Simulation summary

Within PBE+D3(BJ), an atomically thin sheet of BiSbS2I2 [Pmn21] (1-layer slab) is found to have an electron effective mass of 0.27 mₑ.